Q: What does DFT-r2SCAN give for an In atom (bonded to 5 O; to 6 O without the defect; 2.42 Å from the defect) at an O vacancy (charge 0; the missing O was bonded to 1 In, 2 Ga and 1 Zn; nearest metals Zn at 1.5 Å, Ga at 1.7 Å, Ga at 2.3 Å, In at 2.4 Å and Ga at 3.7 Å) in low-density amorphous InGaZnO$_{4}$ (5.53 g/cm³) (remark: such values missed their lab check, which had only other elements; a learned potential made the glass)?
A: The quadrupole coupling C_Q of ¹¹⁵In is -240 MHz and the field-gradient asymmetry η is 0.69.

Task: estimate the DFT-r2SCAN result for an In atom (bonded to 5 O at 2.05 to 2.29 Å) in amorphous indium gallium oxide with an atomic In:Ga ratio of 1:1 (quenched structure 2, no defects) (remark: such values missed their lab check, which had only other elements; a learned potential made the glass; the sign means little, as η is near 1).
Answer: quadrupole coupling C_Q of ¹¹⁵In -255 MHz and field-gradient asymmetry η 0.99

Q: What does HSE06 on r2SCAN geometries give for an In atom (bonded to 6 O; to 5 O without the defect; 1.86 Å from the defect) at an O vacancy (charge +2; the missing O was bonded to 3 In and 1 Zn; nearest metals Zn at 1.9 Å, In at 1.9 Å, In at 2.6 Å, In at 2.9 Å and In at 3.0 Å) in amorphous In-Ga-Zn-O (In:Ga:Zn = 3:1:2) (remark: such values missed their lab check, which had only other elements; a learned potential made the glass)?
A: The quadrupole coupling C_Q of ¹¹⁵In is 191 MHz.

Q: What does r2SCAN with semicore states give for an In atom (bonded to 5 O at 2.07 to 2.38 Å) in amorphous In-Ga-Zn-O (In:Ga:Zn = 1:1:2) (quenched structure 3, no defects) (remark: such values missed their lab check, which had only other elements; a learned potential made the glass)?
A: The quadrupole coupling C_Q of ¹¹⁵In is 203 MHz.

Task: estimate the LAK on r2SCAN geometries result for an In atom (bonded to 5 O; to 4 O without the defect; 2.91 Å from the defect) at interstitial H (charge +1; as a hydroxyl; nearest metals Zn at 2.6 Å, In at 2.8 Å, Zn at 2.8 Å, In at 2.9 Å and Ga at 3.0 Å) in amorphous In-Ga-Zn-O (In:Ga:Zn = 5:1:3) (remark: such values missed their lab check, which had only other elements; a learned potential made the glass; includes a lasting rearrangement of the glass; the sign means little, as η is near 1).
Answer: quadrupole coupling C_Q of ¹¹⁵In 173 MHz

Task: estimate the HSE06 on r2SCAN geometries result for an In atom (bonded to 5 O and 1 H; to 5 O without the defect; 2.44 Å from the defect) at interstitial H (charge -1; as H on metal; nearest metals Ga at 1.7 Å, In at 2.1 Å, In at 2.4 Å, Zn at 2.8 Å and In at 3.0 Å) in amorphous In-Ga-Zn-O (In:Ga:Zn = 1:2:1) (remark: such values missed their lab check, which had only other elements; a learned potential made the glass; usually not the lowest form at this charge; includes a lasting rearrangement of the glass).
Answer: quadrupole coupling C_Q of ¹¹⁵In 243 MHz

Task: estimate the DFT-r2SCAN result for an In atom (bonded to 6 O at 2.04 to 2.30 Å) in amorphous In-Ga-Zn oxide (In:Ga:Zn = 4:2:3) (defect-free, quenched sample 6) (remark: such values missed their lab check, which had only other elements; a learned potential made the glass; the sign means little, as η is near 1).
Answer: quadrupole coupling C_Q of ¹¹⁵In 238 MHz and field-gradient asymmetry η 0.90

Task: estimate the r2SCAN with semicore states result for an In atom (bonded to 5 O at 2.07 to 2.23 Å) in amorphous In-Ga-Zn-O (In:Ga:Zn = 1:3:2) (quenched structure 7, no defects) (remark: such values missed their lab check, which had only other elements; a learned potential made the glass).
Answer: quadrupole coupling C_Q of ¹¹⁵In -243 MHz